Computed values

monoclinic HfGeSi₄N₈ (Pm, monoclinic) was studied in PW91 (remark: doubtful: it includes the strain energy of another functional's geometry), where its ΔH_mix relative to GeSi₂N₄ (Pm) and HfSi₂N₄ (Pm) equals 19.59 meV atom⁻¹.